Calculated properties

An In atom (bonded to 6 O at 2.08 to 2.30 Å) in amorphous In-Ga-Zn oxide (In:Ga:Zn = 3:1:1) (defect-free, quenched sample 3) was studied in LAK on r2SCAN geometries (remark: such values missed their lab check, which had only other elements; a learned potential made the glass), where its indium-115 quadrupolar coupling C_Q equals -187 MHz.
the WF6 + Si2H6 → WHF5 + SiH3SiH2F TS (ligand exchange, gas phase) (singlet PES) was studied in ωB97X-D3(BJ), where its imaginary frequency magnitude equals 244 cm^-1, its W···Si separation in the additional bonding contact between the reactants equals 3.05 Å, its W-Si Mayer bond order (extra bond between the reactants) equals 0.17 and its Hirshfeld partial charge summed over the first reactant's atoms equals -0.08 e.
Within HSE06-D3//r2SCAN+rVV10, AlCl3(ads) on surface-fluorinated monoclinic-phase HfO2(-111) with 18.3 F per 100 Å² (coverage 0.76 × 10¹⁴ cm⁻², molecular state) (remark: not checked against measurements; counts from the monomer, though the vapour can be largely dimers; the surface is metastable, as it has a lower form; a bond of the surface opens) is found to have a ΔE_ads (negative means binding) of -1.62 eV.
Within ωB97M-V without VV10//ωB97X-D3(BJ), gaseous SnMe3F (name: fluorotrimethyltin) is found to have an electric dipole moment of 3.24 D.
the reaction CH3N* → CH2N* + H* on Hf/N-terminated HfN(100) was studied in RPBE//rev-vdW-DF2 (remark: not checked against measurements; the program warned about an electronic state), where its reaction energy for separately adsorbed reactants and products equals 0.16 eV.
The (1 1 1) facet of Rh2Si (space group Pnma) (outer planes as cut: Rh/Rh/Rh/Rh at depths of 0.0/0.2/0.4/0.5 Å, axes: 5.5 × 3.9 × 7.4 Å) was studied in r2SCAN+rVV10//rev-vdW-DF2 (remark: not checked against measurements), where its E_surf (at mid-range chemical potentials) equals 3.09 J m-2.
Within r²SCAN, amorphous In-Ga-Zn oxide (In:Ga:Zn = 1:3:2) (defect-free) (remark: such values missed their lab check; a learned potential made the glass) is found to have a mean size of the quadrupole coupling C_Q of ⁶⁷Zn (highest of 6 quenched samples) of 23.6 MHz, a scatter (1σ) of the mean size of the quadrupole coupling C_Q of ⁶⁷Zn (over 6 quenched samples) of 1.2 MHz, a mean size of the quadrupole coupling C_Q of ⁷¹Ga (mean over 6 quenched samples) of 16.0 MHz, a mean size of the quadrupole coupling C_Q of ⁷¹Ga (lowest of 6 quenched samples) of 14.4 MHz, a mean size of the quadrupole coupling C_Q of ⁷¹Ga (highest of 6 quenched samples) of 17.9 MHz and a scatter (1σ) of the mean size of the quadrupole coupling C_Q of ⁷¹Ga (over 6 quenched samples) of 1.3 MHz.
the process TaF2(OH)(g) + e⁻ → TaF(OH)(g) + F⁺(g) + 2e⁻ was studied in PBE0-D3(BJ)//ωB97X-D3(BJ) (remark: not checked against measurements; a ground state's spin is unsure), where its thermodynamic threshold (T = 0 K) equals 23.80 eV.
Within r2SCAN on PBEsol geometries, Nb lattice sites left vacant at random in Al3Nb (space group I4/mmm) (D0_22 phase, defects on 48% of Nb sites, or 12.0 per 100 total sites) (remark: a cell changed shape, which a film might not allow) is found to have an approximate relative contribution of aluminum to the PDOS at EF of 40 % and an approximate relative contribution of niobium to the PDOS at EF of 60 %.
Within r²SCAN, Ca-doped tetragonal (P42/nmc) Hf0.5Zr0.5O2 with Ca on 6.25% of cation sites and compensating vacancies on 3.12% of O sites (σ = 0, single SQS configuration, Hf15Zr15Ca2O62) (remark: the same calculation in r2SCAN+rVV10 missed its lab check; the tetragonal cell is distorted, and is tetragonal only on average) is found to have a ΔE relative to the polar Pca2_1 phase of -16.2 meV per formula unit.
Within HSE06, H interstitial in an Pt(111)/amorphous HfO2/Pt(111) stack (8.9 Å from the electrode's outer plane at interface 1, in the amorphous HfO2, 9.9×10¹³ per cm²) (remark: one site in one model; includes a wider rearrangement of the stack; run without spin; only one void was searched; not checked against measurements) is found to have a formation energy with EF at the electrode Fermi level, relative to H2 molecules of -0.80 eV.
gaseous WCp(NO) (name: (cyclopentadienyl)(nitrosyl)tungsten) was studied in B2GP-PLYP-D3(BJ)//ωB97X-D3(BJ) (remark: not checked against measurements; spin-contaminated), where its anion vertical electron detachment energy (VEDE) equals 1.67 eV.